Calculated properties

CuHf₄Zn (space group #124) by r²SCAN → lattice constant a 6.797 Å, lattice constant c 4.882 Å, density 12.41 g/cm³, mean distance to the nearest neighbour 2.696 Å, shortest distance between two atoms 2.441 Å
La4BiAs2Te (space group P2/m) by r²SCAN → lattice constant a 7.774 Å, lattice constant b 4.492 Å, lattice constant c 7.882 Å, density 6.655 g/cm³, mean distance to the nearest neighbour 3.142 Å, mean distance from As to its 6 nearest neighbours 3.099 Å
Co₃FeGa₂ (space group #164), manganese-for-iron substitution, 16.7% Mn-doped by PBEsol → lattice constant a 3.992 Å, lattice constant c 9.815 Å, mean distance from the doped site to its 8 nearest neighbours 2.466 Å, change in volume per atom 0.065 %
As₄Cu₃La₂Pd (space group #115) by r²SCAN → lattice constant a 4.373 Å, lattice constant c 9.785 Å
Mg3Cd3Zn2Se8 (space group P-4), In substituting for Cd (site 2 of 2), 1 in 6 by r²SCAN → lattice constant a 5.975 Å, lattice constant c 11.91 Å, mean distance from the doped site to its 4 nearest neighbours 2.727 Å, change in volume per atom 1.214 %
AlGa₃In₂Sb₆ (space group #115), thallium-for-indium substitution, 25% Tl-doped by HSE06 → lattice constant a 4.445 Å, lattice constant c 18.89 Å, mean distance from the doped site to its 4 nearest neighbours 2.837 Å, change in volume per atom 0.455 %
CuGa5 (space group I4/mcm), Co substituting for Cu, 1 in 4 by r²SCAN → lattice constant a 6.328 Å, lattice constant c 9.789 Å, mean distance from the doped site to its 10 nearest neighbours 2.541 Å, change in volume per atom -2.060 %
AlCoNb (space group #107), titanium-for-niobium substitution, sublattice concentration 1/9 by r²SCAN → lattice constant a 2.898 Å, lattice constant c 10.11 Å, mean distance from the doped site to its 14 nearest neighbours 2.861 Å, change in volume per atom -0.415 %
Al₂Co₃Si (space group #123), tin-for-aluminum substitution, sublattice concentration 1/8 by r²SCAN → lattice constant a 2.822 Å, lattice constant c 8.565 Å, mean distance from the doped site to its 14 nearest neighbours 2.675 Å, change in volume per atom 3.066 %
CrPt2Ni (space group I-4m2), Au substituting for Ni, 1 in 8 by PBEsol → lattice constant a 3.735 Å, lattice constant c 7.704 Å, mean distance from the doped site to its 12 nearest neighbours 2.725 Å, change in volume per atom 1.755 %
La₆S₂SbTe₃ (space group #12) by r²SCAN → lattice constant a 7.658 Å, lattice constant b 13.27 Å, lattice constant c 7.856 Å
AgInScY (space group #216) by r²SCAN → lattice constant a 7.205 Å